DFT results

bond scission of adsorbed CHCCCHCO that gives CHCCCHC* and O* on iridium (100) | r2SCAN+rVV10//rev-vdW-DF2 (remark: the same calculation in rev-vdW-DF2 missed its lab check) | activation barrier from the adsorbed reactant: 0.95 eV
reaction Cu(hfac)(vtms)* → Cu(hfac)* + vtms* on Cu(111), hfac: hexafluoroacetylacetonate, vtms: vinyltrimethylsilane, SiC5H12 | rev-vdW-DF2 (remark: this method missed its lab check; only an estimate, as no saddle converged) | activation barrier from the adsorbed reactant: 0.77 eV | energy of the transition state relative to the gas-phase reactant: -0.44 eV
fragmentation of adsorbed SiCl3CH3 into CH3 and SiCl3 adspecies on Si-terminated Mo5Si3(110) | optB88-vdW//rev-vdW-DF2 (remark: the same calculation in rev-vdW-DF2 missed its lab check; a lower path, on which other bonds change too, may exist; only an estimate, as no saddle converged) | activation barrier from the adsorbed reactant: 1.36 eV | energy of the transition state relative to the gas-phase reactant: 0.83 eV
reaction HfCpCl3* → HfCl3* + (Cp)* on Si-terminated HfSi(210) (axes b < c < a) | r2SCAN+rVV10//rev-vdW-DF2 (remark: the same calculation in rev-vdW-DF2 missed its lab check; DFT didn't follow the whole path) | activation barrier from the adsorbed reactant: 0.83 eV | energy of the transition state relative to the gas-phase reactant: -1.66 eV
reaction Al(hfac)(CH3)2* → Al(hfac)(CH3)* + CH3* on Rh(100), hfac: hexafluoroacetylacetonate | rev-vdW-DF2 (remark: this method missed its lab check) | activation barrier from the adsorbed reactant: 0.06 eV | energy of the transition state relative to the gas-phase reactant: -2.69 eV
the reaction Ti(N(CH3)2)2Cl2* → Ti(N(CH3)2)2Cl* + Cl* on Al-terminated Al3Ti(110) precovered with 17.1 Al per nm², 1.4 nm² cell | optB88-vdW//rev-vdW-DF2 (remark: the same calculation in rev-vdW-DF2 missed its lab check on clean surfaces' barriers) | activation barrier from the adsorbed reactant: 0.32 eV | energy of the transition state relative to the gas-phase reactant: -0.65 eV | energy of the transition state less that on the clean surface, both relative to the gas: 1.07 eV
the reaction CH3N(CH3)CH2CH2NCH3* → CH3N(CH3)CH2CHNCH3* + H* on Al-terminated Ni2Al3(10-11) | rev-vdW-DF2 (remark: this method missed its lab check) | activation barrier from the adsorbed reactant: 1.39 eV
SiH3OCH3* → CH3O* + SiH3* step on the Si-terminated ZrSi2(021) slab (bulk axes ordered c < a < b) | optB88-vdW//rev-vdW-DF2 (remark: the same calculation in rev-vdW-DF2 missed its lab check) | activation barrier from the adsorbed reactant: 0.21 eV | energy of the transition state relative to the gas-phase reactant: -0.58 eV
surface reaction SiI2(a) → SiI(a) + I(a) on the Si termination of NbSi2(10-12) in the presence of 15.6 preadsorbed Si atoms per nm², lateral cell area: 1.53 nm² | optB88-vdW//rev-vdW-DF2 (remark: the same calculation in rev-vdW-DF2 missed its lab check on clean surfaces' barriers; the surface itself rearranges; the layer rearranges into a lower form than its reference; an adsorbed state may be short-lived; the layer has a lower arrangement that the search missed; the layer is metastable) | activation barrier from the adsorbed reactant: 0.09 eV | reverse activation barrier from the separately adsorbed products: 0.56 eV
reaction Si2Cl6* → 2 SiCl3* on Ni-terminated δ-Ni2Si(100) (axes b < a < c) precovered with 1.9 PF3 per nm², lateral cell area: 1.05 nm² | rev-vdW-DF2 (remark: this method missed its lab check on clean surfaces' barriers; close to its periodic image, so may depend on the cell's size; only an estimate, as no saddle converged) | activation barrier from the adsorbed reactant: 0.56 eV | reverse activation barrier from the separately adsorbed products: 2.69 eV
the reaction NiCl2* → NiCl* + Cl* on Al/Ni-terminated NiAl(110) precovered with 7.5 CH3 per nm², 0.94 nm² cell | r2SCAN+rVV10//rev-vdW-DF2 (remark: the same calculation in rev-vdW-DF2 missed its lab check on clean surfaces' barriers; the layer rearranges into a higher form than its reference, and a lower one may exist; the layer has a lower arrangement that the search missed; the saddle has no imaginary mode on a rigid slab; the barrier may be too low, as DFT didn't follow the whole path) | activation barrier from the adsorbed reactant: 0.57 eV
reaction Si(CH3)(CHCH2)* → SiCHCH2* + CH3* on Al/Cu-terminated θ-CuAl2(101) | RPBE//rev-vdW-DF2 (remark: the surface itself rearranges) | activation barrier from the adsorbed reactant: 1.20 eV
Co(CH2CHCH2)(CO)3_ad → Co(CO)3_ad + CH2CHCH2_ad on Co-precovered CoSi2(111) (Si-term., 6.1 Co_ad/nm²), lateral cell area: 1.49 nm² | r2SCAN+rVV10//rev-vdW-DF2 (remark: the same calculation in rev-vdW-DF2 missed its lab check on clean surfaces' barriers; a bond is so stretched that an adsorbate may be little more than its pieces; may include the slab's own magnetism; the barrier may be far too high, as the path may not begin at the reactant's lowest pose; a lower path, on which other bonds change too, may exist; only an estimate, as no saddle converged) | activation barrier from the adsorbed reactant: 1.31 eV
the reaction Si3H8* → SiH3SiH2* + SiH3* on Si-terminated NiSi2(111) precovered with 7.8 CO per nm², 1.15 nm² cell | rev-vdW-DF2 (remark: this method missed its lab check on clean surfaces' barriers; the surface itself rearranges; the layer rearranges into a lower form than its reference; an adsorbed state may be short-lived; the layer has a lower arrangement that the search missed; counts from the reactant's rearranged layer; the top may be too high, as its layer is in a higher form than the reactant's; the layer is metastable; only an estimate, as no saddle converged) | activation barrier from the adsorbed reactant: 1.54 eV
the reaction Rh(CH2CHCH2)(CO)2* → Rh(CH2CHCH)(CO)2* + H* on Al/Rh-terminated RhAl(110) precovered with 15.8 Rh per nm², 1.01 nm² cell | rev-vdW-DF2 (remark: this method missed its lab check on clean surfaces' barriers; it may split as it lands) | activation barrier from the adsorbed reactant: 0.24 eV
the reaction MoO2I2* → MoOI2* + O* on Mo(110) precovered with 10.7 CO per nm², 1.12 nm² cell | rev-vdW-DF2 (remark: this method missed its lab check on clean surfaces' barriers; the layer rearranges into a higher form than its reference, and a lower one may exist; the saddle has no imaginary mode on a rigid slab) | activation barrier from the adsorbed reactant: 0.77 eV
reaction Hf(CH3O)(MeCp)2(NH2)* → Hf(CH3O)(MeCp)2* + NH2* on Hf/N-terminated HfN(100) | r2SCAN+rVV10//rev-vdW-DF2 (remark: the same calculation in rev-vdW-DF2 missed its lab check) | activation barrier from the adsorbed reactant: 0.69 eV
reaction Ru(cymene)(chd)* → Ru(cyclo[CH2CHCHCHCHCH])(cymene)* + H* on Ru(0001) precovered with 7.5 O per nm², 1.59 nm² cell, chd: 1,3-cyclohexadiene, cymene: p-cymene | r2SCAN+rVV10//rev-vdW-DF2 (remark: the same calculation in rev-vdW-DF2 missed its lab check on clean surfaces' barriers; includes a transfer of charge that depends on the cell, and is probably overstated) | activation barrier from the adsorbed reactant: 0.52 eV
the reaction Zr(CH3CH(CH2)CH3)I3* → ZrI3* + CH3CH(CH2)CH3* on Al-terminated D023-ZrAl3(110) | RPBE//rev-vdW-DF2 (remark: close to its periodic image, so may depend on the cell's size) | activation barrier from the adsorbed reactant: 0.42 eV
reaction CH3* → CH2* + H* on Si-terminated PtSi(011) (axes b < a < c) precovered with 3.8 CH3 per nm², lateral cell area: 1.58 nm² | rev-vdW-DF2 (remark: this method missed its lab check on clean surfaces' barriers) | activation barrier from the adsorbed reactant: 1.80 eV | reverse activation barrier from the separately adsorbed products: 1.08 eV | energy of the transition state less that on the clean surface, both relative to the gas: 0.03 eV
the reaction P(CH3)2* → PCH3* + CH3* on Al/Cu-terminated η2-CuAl(001) (axes b < c < a) | RPBE//rev-vdW-DF2 | activation barrier from the adsorbed reactant: 1.84 eV
Ta(CH3O)5* → Ta(CH3O)4* + CH3O* on the N-terminated ε-TaN(10-11) surface | optB88-vdW//rev-vdW-DF2 (remark: the same calculation in rev-vdW-DF2 missed its lab check) | activation barrier from the adsorbed reactant: 0.39 eV | energy of the transition state relative to the gas-phase reactant: -4.41 eV
the reaction Co(tmeda)Cl2* → Co(tmeda)Cl* + Cl* on Co/Si-terminated CoSi(100) precovered with 10.2 H per nm², 1.56 nm² cell, tmeda: tetramethylethylenediamine | optB88-vdW//rev-vdW-DF2 (remark: the same calculation in rev-vdW-DF2 missed its lab check on clean surfaces' barriers) | activation barrier from the adsorbed reactant: 0.03 eV | energy of the transition state relative to the gas-phase reactant: -1.33 eV
dissociation of adsorbed Si2H6 into adsorbed SiH3SiH2 and H on the I-covered, Si-terminated TaSi2(10-12) surface (6.5 I nm⁻²), lateral cell area: 1.53 nm² | rev-vdW-DF2 (remark: this method missed its lab check on clean surfaces' barriers; the surface itself rearranges; an adsorbed state may be short-lived; the layer rearranges into a higher form than its reference, and a lower one may exist; the search may have missed a lower arrangement of the layer) | activation barrier from the adsorbed reactant: 1.19 eV | reverse activation barrier from the separately adsorbed products: 0.40 eV